Calculations on W (space group Pm-3n) (A15 structure, in shear on (001) along [110], other stresses relaxed) with r²SCAN yield a distance between the W-W neighbours that the load stretches most (at 0% shear strain) of 2.823 Å, a distance between the W-W neighbours that the load stretches most (at 1.4% shear strain) of 2.836 Å, a distance between the W-W neighbours that the load stretches most (at 3.5% shear strain) of 2.856 Å, a distance between the W-W neighbours that the load stretches most (at 7% shear strain) of 2.890 Å, a distance between the W-W neighbours that the load stretches most (at 10.5% shear strain) of 2.927 Å and a distance between the W-W neighbours that the load stretches most (at 14% shear strain) of 2.965 Å.